Simulation summary

According to HSE06 on r²SCAN+rVV10 geometries, a t-ZrO₂ (001) slab in vacuum (P42/nmc, 6 cation layers) (indexed on a 3.6 × 3.6 × 5.2 Å cell, with 2 HF taken up on each face per 26 Å² cell) (remark: not checked against measurements; the bare film is only metastable; it may have no barrier to the lower form; sensitive to the arrangement of H; only metastable) has an ionization potential change ΔI compared with the bare slab (bulk valence band top to vacuum level, both faces averaged) of -0.02 eV.